N vacancy with 2 H atoms added near the interface between SiO2 and the polar faces of GaN, depth 1.3 Å in the GaN, Ga-polar (0001) face against SiO2, interface 1 by HISS (remark: one site in one model; one charge is only metastable; the defect moves or rebonds away from this site; includes a wider rearrangement of the stack; its depth differs with its charge; the same calculation in HSE06 missed its lab check) -> +1/0 CTL relative to the GaN VBM 4.51 eV